Relaxed structures from a DFT study of Cr on Si's site at the 90° Shockley partial in Si (Fd-3m)

They can include metastable forms and reference structures, such as a clean host or a free molecule. Learned potentials proposed many of the starting structures, and made any amorphous part.

The defect in the dipole's cell (CrSi575, charge -2, net moment 2 μB), relaxed in r2SCAN:
576
Lattice="18.8602 -18.9094 0.0129 21.0645 18.9094 -0.0214 0 0 15.3992" pbc="T T T"
Si 19.632 -16.151 0.014
Si 21.822 -15.347 0.017
Si 15.045 -13.027 0.01
Si 21.734 -12.988 0.013
Si 17.269 -12.219 0.014
Si 23.92 -12.154 0.012
Si 10.542 -9.887 0.017
Si 17.25 -9.852 0.012
Si 23.9 -9.81 0.009
Si 19.477 -9.057 0.011
Si 19.516 -6.696 0.012
Si 26.137 -6.678 0.001
Si 8.262 -5.886 0.01
Si 15.065 -5.906 0.006
Si 21.745 -5.898 0.009
Si 28.351 -5.908 0.021
Si 28.42 -3.558 0.034
Si 15.171 -3.541 0.006
Si 21.86 -3.54 0.01
Si 3.679 -2.756 0.016
Si 17.442 -2.761 0.007
Si 24.096 -2.741 0.001
Si 30.589 -2.668 0.031
Si 17.753 -0.413 0.015
Si 1.077 0.395 0.02
Si 19.99 0.397 0.001
Si 20.271 2.745 0.011
Si 27.003 2.706 0.002
Si 33.956 2.655 -0.008
Si 7.34 2.792 0.001
Si 13.751 2.888 0.017
Si 29.313 3.406 0.025
Si 22.516 3.545 0.013
Si 36.173 3.514 -0.005
Si 15.961 3.598 0.008
Si 29.345 5.806 0.032
Si 16.02 5.934 0.007
Si 22.624 5.903 0.008
Si 31.589 6.617 -0.001
Si 18.231 6.705 0.003
Si 24.865 6.68 0.013
Si 24.896 9.046 0.005
Si 18.251 9.051 0.001
Si 13.846 9.834 0.017
Si 20.458 9.848 -0.003
Si 27.13 9.828 0.014
Si 13.818 12.171 0.039
Si 20.422 12.203 -0.01
Si 27.105 12.204 0
Si 22.631 12.995 -0.008
Si 22.535 15.354 -0.014
Si 3.345 -0.397 0.076
Si 7.632 0.428 0.071
Si 13.357 0.605 0.265
Si 31.255 -0.415 0.869
Si 11.142 0.613 1.257
Si 33.434 -0.596 1.747
Si 11.725 -3.433 1.806
Si 10.582 2.865 1.76
Si 16.301 -16.155 1.927
Si 18.506 -15.352 1.937
Si 18.411 -12.995 1.935
Si 25.023 -12.954 1.922
Si 13.881 -12.271 1.936
Si 20.619 -12.2 1.935
Si 13.885 -9.877 1.929
Si 20.591 -9.843 1.933
Si 27.189 -9.808 1.905
Si 16.123 -9.072 1.939
Si 29.408 -9.082 1.922
Si 9.428 -9.05 1.942
Si 22.8 -9.039 1.934
Si 29.406 -6.759 1.927
Si 16.164 -6.695 1.941
Si 22.831 -6.688 1.934
Si 9.436 -6.645 1.93
Si 18.409 -5.911 1.938
Si 25.046 -5.901 1.926
Si 11.686 -5.833 1.869
Si 4.836 -3.533 1.945
Si 18.521 -3.548 1.942
Si 25.141 -3.55 1.93
Si 33.765 -2.899 1.922
Si 20.77 -2.75 1.933
Si 14.06 -2.709 1.91
Si 21.041 -0.399 1.932
Si 27.602 -0.422 1.928
Si 23.301 0.399 1.898
Si 37.678 0.393 1.875
Si 16.978 2.747 1.937
Si 23.615 2.746 1.937
Si 4.073 2.763 1.931
Si 32.709 3.357 1.925
Si 19.202 3.542 1.937
Si 25.9 3.501 1.94
Si 6.225 3.612 1.904
Si 12.717 3.725 1.922
Si 32.707 5.777 1.921
Si 19.305 5.896 1.929
Si 25.983 5.874 1.936
Si 12.737 6.034 1.928
Si 14.953 6.736 1.93
Si 21.526 6.697 1.931
Si 8.342 6.776 1.861
Si 28.263 9.028 1.941
Si 14.953 9.065 1.933
Si 21.559 9.056 1.925
Si 17.155 9.843 1.923
Si 23.783 9.848 1.926
Si 17.117 12.186 1.914
Si 23.757 12.213 1.92
Si 19.308 12.989 1.914
Si 25.981 13.011 1.924
Si 19.208 15.341 1.9
Si 21.393 16.144 1.907
Si 21.06 18.502 1.905
Si 31.577 -5.929 1.973
Si 31.551 -3.571 1.995
Si 27.358 -2.778 1.956
Si 7.061 -2.706 1.955
Si 14.541 -0.381 2.01
Si 4.477 0.416 1.997
Si 16.758 0.394 1.964
Si 30.353 2.637 2.03
Si 28.244 6.631 1.962
Si 6.791 -0.339 2.106
Si 29.779 0.339 2.442
Si 11.244 -0.346 3.466
Si 34.34 0.355 3.713
Si 9.469 3.685 3.694
Si 26.086 -9.064 3.838
Si 12.772 -9.039 3.846
Si 12.793 -6.64 3.825
Si 28.306 -6.029 3.85
Si 10.665 -2.653 3.754
Si 36.616 -0.413 3.794
Si 1.087 0.402 3.833
Si 26.512 0.37 3.825
Si 33.985 2.709 3.827
Si 13.694 2.777 3.828
Si 36.207 3.531 3.832
Si 9.45 6.011 3.762
Si 11.645 6.774 3.849
Si 18.242 9.032 3.843
Si 24.91 9.065 3.849
Si 20.449 9.837 3.848
Si 20.415 12.193 3.839
Si 27.147 12.256 3.846
Si 22.621 12.987 3.842
Si 22.52 15.344 3.832
Si 18.114 16.143 3.829
Si 19.636 -16.148 3.863
Si 21.824 -15.343 3.867
Si 15.06 -13.014 3.856
Si 21.727 -12.992 3.861
Si 17.282 -12.216 3.86
Si 23.921 -12.192 3.856
Si 10.545 -9.878 3.863
Si 17.257 -9.852 3.859
Si 23.886 -9.848 3.855
Si 19.482 -9.061 3.859
Si 19.517 -6.701 3.859
Si 26.09 -6.735 3.85
Si 15.052 -5.877 3.865
Si 21.741 -5.901 3.858
Si 8.324 -5.806 3.863
Si 28.326 -3.72 3.863
Si 34.826 -3.625 3.867
Si 15.131 -3.502 3.872
Si 21.847 -3.546 3.857
Si 8.315 -3.39 3.854
Si 3.656 -2.764 3.859
Si 24.072 -2.753 3.854
Si 17.422 -2.748 3.87
Si 3.325 -0.404 3.863
Si 17.727 -0.4 3.93
Si 24.292 -0.398 3.851
Si 13.444 0.419 3.904
Si 19.99 0.396 3.888
Si 20.275 2.745 3.863
Si 26.982 2.703 3.894
Si 7.294 2.894 3.856
Si 15.912 3.544 3.857
Si 22.519 3.546 3.858
Si 29.348 5.828 3.919
Si 16 5.896 3.851
Si 22.629 5.907 3.854
Si 31.602 6.628 3.853
Si 18.215 6.681 3.852
Si 24.872 6.692 3.853
Si 11.639 9.095 3.851
Si 13.851 9.838 3.851
Si 27.148 9.866 3.855
Si 13.829 12.171 3.859
Si 16.024 12.947 3.852
Si 30.456 -2.839 3.984
Si 29.316 3.433 3.979
Si 7.704 0.603 4.123
Si 29.86 -0.62 4.604
Si 9.91 0.605 5.123
Si 27.667 -0.61 5.595
Si 10.447 2.851 5.626
Si 11.717 -3.44 5.74
Si 33.447 -0.433 5.698
Si 37.722 0.398 5.716
Si 8.353 6.75 5.713
Si 21.116 18.51 5.748
Si 16.296 -16.156 5.786
Si 18.503 -15.358 5.791
Si 18.407 -12.999 5.79
Si 25.018 -12.943 5.796
Si 13.935 -12.212 5.784
Si 20.616 -12.208 5.789
Si 20.582 -9.852 5.787
Si 13.911 -9.837 5.772
Si 27.191 -9.826 5.758
Si 16.145 -9.053 5.783
Si 22.789 -9.058 5.781
Si 29.398 -9.064 5.788
Si 9.428 -9.05 5.79
Si 16.178 -6.687 5.781
Si 22.81 -6.712 5.785
Si 29.396 -6.741 5.793
Si 9.436 -6.65 5.786
Si 31.605 -6.007 5.811
Si 18.421 -5.908 5.784
Si 25.021 -5.941 5.778
Si 11.682 -5.837 5.764
Si 31.583 -3.686 5.834
Si 18.532 -3.55 5.785
Si 25.079 -3.606 5.785
Si 4.818 -3.547 5.778
Si 27.287 -2.899 5.774
Si 33.711 -2.801 5.763
Si 7.03 -2.708 5.77
Si 14.024 -2.702 5.822
Si 20.779 -2.75 5.787
Si 21.065 -0.401 5.805
Si 4.308 0.406 5.82
Si 23.296 0.41 5.795
Si 16.964 2.743 5.788
Si 4.071 2.772 5.782
Si 23.6 2.757 5.791
Si 19.196 3.535 5.785
Si 25.869 3.534 5.792
Si 32.857 3.508 5.787
Si 6.23 3.63 5.8
Si 12.663 3.58 5.754
Si 12.705 5.927 5.759
Si 19.301 5.893 5.779
Si 25.971 5.899 5.787
Si 32.779 5.88 5.776
Si 14.919 6.691 5.77
Si 21.526 6.69 5.78
Si 28.222 6.678 5.807
Si 14.938 9.031 5.768
Si 21.557 9.05 5.773
Si 28.255 9.058 5.787
Si 17.149 9.806 5.769
Si 23.781 9.839 5.775
Si 17.127 12.146 5.76
Si 23.751 12.203 5.767
Si 19.31 12.983 5.763
Si 25.972 12.998 5.769
Si 19.224 15.34 5.754
Si 21.409 16.146 5.761
Si 6.522 -0.373 5.882
Si 16.604 0.402 5.858
Si 30.631 2.69 5.883
Si 14.28 -0.341 5.952
Si 31.273 0.386 6.122
Si 9.816 -0.374 7.31
Si 10.414 -2.683 7.597
Si 26.747 0.343 7.593
Si 34.515 0.361 7.611
Si 9.465 3.674 7.587
Si 9.44 5.998 7.641
Si 19.631 -16.151 7.722
Si 21.821 -15.349 7.721
Si 15.063 -13.004 7.716
Si 21.731 -12.991 7.715
Si 17.284 -12.208 7.718
Si 23.917 -12.16 7.713
Si 10.547 -9.869 7.718
Si 17.256 -9.842 7.715
Si 23.894 -9.817 7.71
Si 12.782 -9.058 7.699
Si 19.482 -9.053 7.714
Si 26.103 -9.035 7.685
Si 12.815 -6.673 7.677
Si 19.516 -6.693 7.715
Si 26.125 -6.695 7.701
Si 8.262 -5.885 7.71
Si 15.069 -5.901 7.709
Si 21.743 -5.898 7.713
Si 28.34 -5.934 7.718
Si 28.387 -3.59 7.723
Si 34.824 -3.643 7.657
Si 8.189 -3.51 7.698
Si 15.175 -3.536 7.71
Si 21.851 -3.539 7.718
Si 3.68 -2.756 7.72
Si 17.447 -2.758 7.713
Si 24.084 -2.746 7.711
Si 17.762 -0.411 7.728
Si 24.44 -0.402 7.669
Si 36.726 -0.415 7.66
Si 1.077 0.395 7.742
Si 20.003 0.396 7.722
Si 20.27 2.745 7.714
Si 27.017 2.705 7.68
Si 34.008 2.698 7.716
Si 7.338 2.791 7.701
Si 13.749 2.888 7.717
Si 22.514 3.545 7.718
Si 29.325 3.452 7.734
Si 36.217 3.54 7.706
Si 15.959 3.601 7.707
Si 29.353 5.843 7.714
Si 16.017 5.939 7.702
Si 22.622 5.903 7.71
Si 31.605 6.64 7.701
Si 11.645 6.74 7.681
Si 18.23 6.703 7.703
Si 24.863 6.682 7.714
Si 18.251 9.048 7.7
Si 24.894 9.049 7.705
Si 11.641 9.063 7.686
Si 13.858 9.8 7.699
Si 20.457 9.847 7.697
Si 27.127 9.836 7.714
Si 13.843 12.123 7.709
Si 20.422 12.203 7.692
Si 27.104 12.21 7.7
Si 16.029 12.93 7.672
Si 22.631 12.996 7.694
Si 22.537 15.355 7.691
Si 18.115 16.13 7.673
Si 30.607 -2.875 7.793
Si 3.345 -0.397 7.786
Si 7.628 0.427 7.77
Si 13.356 0.604 7.965
Si 31.189 -0.634 8.243
Si 11.14 0.612 8.956
Si 33.337 -0.624 9.367
Si 11.724 -3.432 9.507
Si 10.581 2.864 9.459
Si 18.506 -15.353 9.648
Si 18.41 -12.996 9.642
Si 25.021 -12.957 9.624
Si 13.886 -12.264 9.64
Si 20.619 -12.2 9.639
Si 13.888 -9.871 9.632
Si 20.592 -9.843 9.636
Si 27.183 -9.817 9.607
Si 16.126 -9.068 9.642
Si 29.4 -9.093 9.625
Si 9.429 -9.048 9.646
Si 22.801 -9.037 9.637
Si 29.398 -6.772 9.632
Si 16.167 -6.692 9.645
Si 22.835 -6.686 9.636
Si 9.436 -6.644 9.631
Si 18.413 -5.907 9.643
Si 25.052 -5.899 9.628
Si 11.686 -5.831 9.571
Si 4.835 -3.534 9.648
Si 18.527 -3.544 9.649
Si 25.148 -3.545 9.634
Si 33.768 -2.916 9.598
Si 14.06 -2.707 9.612
Si 20.778 -2.746 9.645
Si 21.087 -0.398 9.647
Si 27.625 -0.423 9.623
Si 23.372 0.392 9.626
Si 37.67 0.387 9.635
Si 23.628 2.744 9.631
Si 4.072 2.761 9.635
Si 16.976 2.753 9.638
Si 32.725 3.374 9.634
Si 19.201 3.543 9.639
Si 25.912 3.494 9.632
Si 6.224 3.609 9.606
Si 12.716 3.725 9.622
Si 32.713 5.79 9.624
Si 19.303 5.897 9.631
Si 25.988 5.87 9.629
Si 12.736 6.034 9.628
Si 14.953 6.733 9.631
Si 21.526 6.697 9.632
Si 8.339 6.769 9.562
Si 28.263 9.031 9.636
Si 14.955 9.06 9.635
Si 21.558 9.056 9.626
Si 17.156 9.839 9.622
Si 23.782 9.848 9.628
Si 17.118 12.18 9.616
Si 23.756 12.212 9.622
Si 19.308 12.987 9.617
Si 25.98 13.01 9.627
Si 19.208 15.337 9.608
Si 21.393 16.143 9.613
Si 21.056 18.5 9.634
Si 16.301 -16.159 9.651
Si 31.613 -6.076 9.667
Si 31.62 -3.774 9.674
Si 27.37 -2.776 9.652
Si 7.061 -2.707 9.657
Si 14.54 -0.38 9.711
Si 4.479 0.415 9.703
Si 16.757 0.399 9.668
Si 30.369 2.683 9.714
Si 28.245 6.635 9.659
Si 6.793 -0.339 9.808
Si 29.842 0.366 9.8
Si 11.242 -0.346 11.165
Si 9.47 3.683 11.395
Si 12.768 -9.044 11.549
Si 26.094 -9.05 11.54
Si 12.791 -6.644 11.527
Si 10.664 -2.653 11.455
Si 36.498 -0.431 11.503
Si 34.139 0.268 11.468
Si 1.093 0.402 11.546
Si 13.693 2.778 11.528
Si 36.162 3.499 11.541
Si 9.449 6.008 11.464
Si 11.643 6.771 11.55
Si 18.239 9.034 11.547
Si 24.912 9.06 11.547
Si 20.447 9.837 11.55
Si 20.412 12.192 11.543
Si 27.148 12.25 11.546
Si 16.019 12.944 11.549
Si 22.62 12.985 11.544
Si 22.517 15.341 11.537
Si 18.099 16.141 11.53
Si 19.639 -16.148 11.57
Si 21.826 -15.341 11.571
Si 15.039 -13.039 11.563
Si 21.731 -12.988 11.563
Si 17.266 -12.229 11.564
Si 23.924 -12.185 11.558
Si 10.543 -9.886 11.565
Si 17.252 -9.861 11.562
Si 23.894 -9.838 11.557
Si 19.479 -9.063 11.561
Si 19.523 -6.701 11.561
Si 26.109 -6.715 11.552
Si 28.322 -5.99 11.555
Si 15.05 -5.879 11.566
Si 21.75 -5.895 11.562
Si 8.324 -5.808 11.565
Si 28.366 -3.666 11.569
Si 34.814 -3.628 11.564
Si 15.131 -3.503 11.573
Si 21.869 -3.538 11.563
Si 8.315 -3.392 11.554
Si 30.563 -2.931 11.579
Si 3.654 -2.766 11.563
Si 17.421 -2.747 11.571
Si 24.104 -2.739 11.564
Si 3.329 -0.406 11.569
Si 17.734 -0.399 11.628
Si 24.417 -0.393 11.581
Si 13.44 0.42 11.602
Si 20.002 0.395 11.586
Si 26.689 0.36 11.616
Si 20.282 2.746 11.561
Si 27.001 2.712 11.585
Si 33.931 2.65 11.552
Si 7.296 2.893 11.557
Si 15.91 3.549 11.559
Si 22.528 3.542 11.556
Si 29.346 5.815 11.605
Si 15.997 5.902 11.557
Si 22.633 5.905 11.552
Si 31.594 6.617 11.559
Si 18.213 6.684 11.553
Si 24.878 6.685 11.551
Si 11.637 9.092 11.555
Si 13.857 9.812 11.569
Si 27.151 9.858 11.556
Si 13.839 12.133 11.593
Si 29.313 3.423 11.695
Si 30.435 -0.609 11.82
Si 7.708 0.603 11.824
Si 9.913 0.605 12.825
Si 10.449 2.851 13.327
Si 11.715 -3.442 13.44
Si 27.972 -0.489 13.431
Si 33.053 -0.506 13.436
Si 37.673 0.382 13.396
Si 8.354 6.751 13.413
Si 21.086 18.507 13.439
Si 16.278 -16.168 13.484
Si 18.489 -15.363 13.49
Si 18.403 -13.003 13.489
Si 25.02 -12.942 13.496
Si 13.889 -12.259 13.484
Si 20.615 -12.204 13.488
Si 13.891 -9.871 13.471
Si 20.59 -9.845 13.487
Si 27.191 -9.825 13.459
Si 9.427 -9.057 13.491
Si 16.128 -9.072 13.482
Si 29.395 -9.061 13.488
Si 22.801 -9.04 13.481
Si 9.435 -6.655 13.486
Si 16.171 -6.7 13.479
Si 22.838 -6.687 13.485
Si 29.39 -6.739 13.497
Si 31.589 -5.997 13.524
Si 18.416 -5.914 13.482
Si 25.055 -5.896 13.478
Si 11.68 -5.84 13.464
Si 31.584 -3.675 13.541
Si 4.82 -3.551 13.478
Si 18.533 -3.555 13.482
Si 25.164 -3.548 13.483
Si 27.386 -2.778 13.491
Si 33.706 -2.792 13.458
Si 7.03 -2.71 13.47
Si 14.021 -2.702 13.52
Si 20.783 -2.75 13.484
Si 21.084 -0.402 13.496
Si 4.318 0.408 13.519
Si 23.326 0.404 13.487
Si 16.965 2.744 13.486
Si 4.076 2.773 13.482
Si 23.609 2.754 13.489
Si 32.72 3.389 13.489
Si 19.198 3.537 13.481
Si 25.878 3.528 13.493
Si 6.233 3.631 13.5
Si 12.664 3.58 13.455
Si 32.727 5.792 13.477
Si 12.705 5.927 13.461
Si 19.302 5.895 13.478
Si 25.974 5.892 13.486
Si 14.918 6.693 13.482
Si 21.528 6.689 13.477
Si 28.23 6.656 13.512
Si 14.936 9.034 13.493
Si 21.558 9.048 13.473
Si 28.257 9.041 13.488
Si 17.146 9.812 13.472
Si 23.783 9.835 13.473
Si 17.118 12.153 13.465
Si 23.752 12.199 13.466
Si 19.303 12.985 13.465
Si 25.973 12.994 13.469
Si 19.209 15.341 13.457
Si 21.397 16.145 13.461
Si 6.528 -0.374 13.582
Si 14.276 -0.342 13.648
Si 16.598 0.402 13.55
Si 30.484 2.451 13.573
Cr 30.548 -0.038 14.033
Si 9.818 -0.374 15.011
Si 34.392 0.312 15.227
Si 10.414 -2.684 15.296
Si 36.646 -0.415 15.325
Si 26.736 0.351 15.306
Si 9.467 3.676 15.287
Si 9.442 6.001 15.34
Si 12.774 -9.069 15.397
Si 26.108 -9.022 15.383
Si 12.811 -6.682 15.374
Si 34.801 -3.635 15.363
Si 8.19 -3.512 15.397
Si 24.433 -0.398 15.383
Si 11.647 6.743 15.38
Si 11.642 9.067 15.385
Si 16.016 12.942 15.377
Si 18.095 16.137 15.374
